{"formula": "gamma-TeO2", "sg": "#19", "case": "uniaxial strain ε = -2.4% along [100]", "xc": "MS0", "calculated band gap [eV]": 3.20, "experimental value": "unstrained TeO2 (α, P41212): optical gap = 3.75 eV"}
{"formula": "NaIr3B", "sg": "P6/mmm", "xc": "HSE06 hybrid DFT", "calculated band gap [eV]": 0.00}
{"formula": "ordered Ga0.2Al0.8As0.6Sb0.4", "sg": "#160", "xc": "rVV10", "mean electron effective mass [m_e]": 0.08}
{"formula": "ordered AlAs0.25Sb0.75", "sg": "#156", "case": "uniaxial strain ε = -1.5% along [0001]", "xc": "PBE0", "calculated band gap [eV]": 1.53}
{"formula": "Sr-Mg-Ag-In compound SrMgAg2In2", "sg": "#12", "xc": "HSE06 hybrid DFT", "density of states within about 0.4 eV of the Fermi level [states/eV per atom]": 0.358}
{"formula": "Ta-Ru-In compound TaRu2In", "sg": "#225", "xc": "HSE06 hybrid DFT", "formation energy [eV/atom]": -0.59}
{"formula": "thallium scandium telluride TlScTe2", "sg": "#160", "xc": "HSE06 hybrid DFT", "volume [Å³/atom]": 32.0}
{"formula": "copper aluminum selenide CuAlSe2", "sg": "#84", "case": "biaxial ε∥ = +0.75%, (001) plane", "xc": "HSE06 hybrid DFT", "remark": "without LO-TO splitting", "highest zone-center phonon frequency [cm-1]": 440}